1. Si22C22O33H66 model of organosilicate glass (SiCOH) with a methyl-to-silicon ratio of 1, reaction Si-CH3 + CH3OH → Si-OCH3 + CH4 of one molecule with one Si-CH3 bond, product state for one representative 1.84 Å Si–C bond, attacked Si initially coordinated by 3 O and 1 C, leaving C by 3 H and 1 Si at 110°, 111° and 113° to that bond: r2SCAN+rVV10 (remark: the glass is a bond-switching model) distance between the attacked Si and the O of the molecule 1.62 Å